Computed values

## BaCu2SiS4 (I222)
r²SCAN results
mean Bader charge (Ba): 1.54 e
mean Bader charge (Cu): 0.43 e
mean Bader charge (Si): 2.67 e
mean Bader charge (S): -1.27 e

## B2 Eu2 Mg1 O6 (No. 12)
r²SCAN results
magnetic moment: 1.27 μB per atom

## F4 Sb1 (No. 14)
r2SCAN+rVV10 shifted to the HSE06 gap results
refractive index at long wavelengths: 1.57
electronic permittivity: 2.47
refractive index at 589 nm: 1.59
birefringence at long wavelengths: 0.040
birefringence at 589 nm: 0.046
Abbe number: 38

## potassium barium iron fluoride KBaFeF6 (No. 149)
r2SCAN+U results
volume: 18.1 Å³ per atom

## Zr2Pd3Ga4 (Cmce)
r²SCAN results
electrons per atom (filled shells, Zr 4d): 3.0
band centre from the Fermi level (filled shells, Zr 4d): -1.88 eV
electrons per atom (filled shells, Pd 4d): 9.2
band centre from the Fermi level (filled shells, Pd 4d): -3.78 eV
electrons per atom (filled shells, Ga 4s): 1.1
band centre from the Fermi level (filled shells, Ga 4s): -6.86 eV

## Zr5Zn4In intermetallic (No. 123)
r²SCAN results
elastic constant (C11): 139 GPa
elastic constant (C12): 90.5 GPa
elastic constant (C13): 101 GPa
elastic constant (C33): 129 GPa
elastic constant (C44): 73.9 GPa
elastic constant (C66): 69.1 GPa

## Br1 Cl3 Cs2 Sn1 (No. 107)
r2SCAN+rVV10 results
nearest neighbours (Sn–Cl): 2.75 Å
nearest neighbours (Sn–Br): 3.00 Å
nearest neighbours (Cs–Cl): 3.47 Å
nearest neighbours (Cs–Br): 3.48 Å

## thorium ruthenium hydride ThRuH3 (No. 63)
r²SCAN results
unscreened plasma energy of free electrons: 3.51 eV
least unscreened plasma energy over polarisations: 0.74 eV
lowest plasmon: 12.83 eV
sunlight absorbed by an opaque piece: 54 %
daylight through a 10 nm film: 33 %
width of hyperbolic range: 1.17 eV

## Chevrel phase NpMo6Se8 (R-3)
r²SCAN results
volume: 20.9 Å³ per atom

## Ag2GeS3 (Cmc21)
r2SCAN shifted to the HSE06 gap results
refractive index at long wavelengths: 2.59
electronic permittivity: 6.71
refractive index at 589 nm: 2.95
birefringence at long wavelengths: 0.074
birefringence at 589 nm: 0.166
onset of direct absorption at 1 per μm: 1.82 eV

## K3HgF6 (P21/c)
r²SCAN results
Curie Weiss temperature: 0.080 K

## SrNi2P3 (P21/c)
r²SCAN results
mean Bader charge (Sr): 1.49 e
mean Bader charge (Ni): 0.01 e
mean Bader charge (P): -0.51 e

## IrPd2Sn4 intermetallic (No. 166)
r²SCAN results
colour CIELAB (L*): 80
colour CIELAB (a*): -2
colour CIELAB (b*): -1
colour CIELAB (C*): 2

## yttrium cobalt chromium oxide Y4CoCr3O12 (No. 2)
r2SCAN+U results
electron density of states mass: 3.1 m_e
effective density of conduction states at 300 K: 1.4e+20 per cm³
distance to the next conduction band of its spin: 0.08 eV
distance to the conduction bottom of the other spin: 0.17 eV
hole mass: 4.3 m_e
hole density of states mass: 3.3 m_e

## Sc5Ni4Pt intermetallic (No. 123)
r²SCAN results
wavelength (dip in reflectance): 480 nm
reflectance (dip in reflectance): 32 %

## zirconium copper boride Zr2CuB2 (No. 65)
r²SCAN results
quadrupole coupling size (Cu): 19.0 MHz
highest NQR line (Cu): 9.70 MHz
field gradient Vzz (B): 0.51 ×10²¹ V/m²
field gradient's asymmetry (B): 0.41
quadrupole coupling size (B): 0.499 MHz
highest NQR line (B): 0.256 MHz

## barium copper fluoride Ba2Cu3F12 (No. 2)
r²SCAN results
magnetic moment: 0.00 μB per atom

## Cl3 Cs4 F1 (No. 65)
r2SCAN+rVV10 shifted to the HSE06 gap results
onset of direct absorption at 1 per μm: 6.28 eV
calculated onset above band gap: 0.14 eV
onset of direct absorption at 10 per μm: 6.82 eV
direct absorption at 589 nm: 0.00 per μm
efficiency of an ideal solar cell 0.5 μm thick by direct absorption: 0.0 %

## potassium nickel selenide K2Ni3Se4 (No. 69)
r²SCAN results
formation energy: -0.74 eV per atom

## O1 Se3 Sn4 (No. 31)
r2SCAN+rVV10 results
electrons per atom (filled shells, Sn 5s): 1.7
band centre from the valence band top (filled shells, Sn 5s): -6.05 eV
electrons per atom (filled shells, Sn 5p): 1.5
band centre from the valence band top (filled shells, Sn 5p): -3.36 eV
electrons per atom (filled shells, O 2p): 5.0
band centre from the valence band top (filled shells, O 2p): -4.49 eV

## BaCa3 intermetallic (No. 47)
r²SCAN results
field gradient Vzz (Ba): 6.56 ×10²¹ V/m²
field gradient's asymmetry (Ba): 0.19
quadrupole coupling size (Ba): 37.4 MHz
highest NQR line (Ba): 18.8 MHz

## europium platinum arsenide EuPtAs (No. 109), 151Eu nuclear gamma resonance (NGR) spectrum
r²SCAN results
isomer shift against EuF3 (Eu): -8.9 mm/s

## YPdPtSi2 (P4/nmm)
r²SCAN results
reflectance (450 nm): 36 %
reflectance (550 nm): 43 %
reflectance (633 nm): 50 %
reflectance (650 nm): 52 %

## magnesium ruthenium silicide Mg2RuSi2 (No. 12)
r²SCAN results
colour CIELAB (L*): 73
colour CIELAB (a*): 2
colour CIELAB (b*): 0.00
colour CIELAB (C*): 2